{"formula": "Mn on the Ti sublattice at the (131) twin in C54 TiSi2", "case": "coverage of 1.37 solute atoms per nm², with c the longest axis and a the shortest", "xc": "r2SCAN + Landauer transport", "remark": "this method missed its lab check on pure metals' clean boundaries; what a magnetic solute adds depends strongly on the functional; the functionals differ on the solute's moment; may not be converged", "spin-up specific resistance [fΩ m²]": 4.05, "spin-down resistance-area product [fΩ m²]": 3.52}
{"formula": "manganese replacing nickel at a Σ5 (210)[001] symmetrical tilt boundary in CsCl-structured NiAl", "case": "boundary loaded with 1.36 solute atoms per nm²", "xc": "r2SCAN + Landauer transport", "remark": "this method missed its lab check on pure metals' clean boundaries; what a magnetic solute adds depends strongly on the functional; may not be converged", "spin-up specific resistance [fΩ m²]": 1.67, "spin-down resistance-area product [fΩ m²]": 2.18}
{"formula": "Co at the Σ3 (112)[1-10] symmetric tilt grain boundary in fcc Ir", "case": "substituting for Ir, 5.52 solute atoms per nm²", "xc": "LDA + Landauer transport", "remark": "the same calculation in r2SCAN missed its lab check on pure metals' clean boundaries; the functionals differ widely on the added resistance; what a magnetic solute adds depends strongly on the functional; may not be converged", "spin-up specific resistance [fΩ m²]": 1.33, "spin-down resistance-area product [fΩ m²]": 1.21}
{"formula": "Co-for-Si substitution at the (101) twin boundary of MnP-structure NiSi", "case": "boundary loaded with 0.99 solute atoms per nm²", "xc": "LDA + Landauer transport", "remark": "the same calculation in r2SCAN missed its lab check on pure metals' clean boundaries; a lower structure may exist; what a magnetic solute adds depends strongly on the functional; may not be converged", "spin-up specific resistance [fΩ m²]": 4.40, "spin-down resistance-area product [fΩ m²]": 4.63}
{"formula": "Co at the Σ9 (221)[1-10] symmetric tilt grain boundary in fcc Cu", "case": "sitting substitutionally on Cu positions, solute excess counted as 1.3 solute atoms per nm²", "xc": "r2SCAN + Landauer transport", "remark": "this method missed its lab check on pure metals' clean boundaries; the solute hardly binds there; the solute's site lies off the boundary plane; the functionals differ widely on the added resistance; what a magnetic solute adds depends strongly on the functional; may not be converged", "spin-up specific resistance [fΩ m²]": 0.502, "spin-down resistance-area product [fΩ m²]": 0.607}